Calculated properties

crystal	space group	system	functional	remark	result
orthorhombic Sr2HfTiO6	Amm2	+4.5% shear deformation between [001] and [100]	r2SCAN	-	electron effective mass 1.93 m_0
Al6TeS2Se3	-	two-dimensional crystal	PBE	doubtful	CBM depth below vacuum 3.8 eV
cubic Mo2CoAl	F-43m	keeping the Cr2CoAl lattice	LDA	doubtful	DOS within ~0.2 eV of E_F 0.463 states/eV per atom
monoclinic Sc2TaVAl2As2	Pm	-	MACE-MPA-0 (machine-learned potential)	-	atomic volume 17 Å³/atom
tetragonal Si2GeSn	P-4m2	-	PBE	without LO-TO splitting	highest-frequency Γ mode without LO–TO splitting 367 1/cm
NiCu2	I4/mmm	-	PBEsol	-	atomic volume 11 Å³/atom
wurtzite aluminum antimonide	-	-	PET-OMat-S+D3(BJ) (machine-learned potential)	-	lowest Γ-point phonon frequency excluding acoustic modes (imaginary reported as negative) 43.75 1/cm
HfZrSiGeTe8	-	two-dimensional crystal, +2% uniaxial strain along the shortest lattice vector	PBE	-	m_h* (harmonic average over directions) 0.226 m_0; energy relative to the unstrained structure 2.870 meV atom⁻¹; σ_2D (uniaxial, tensile positive) 1.224 N/m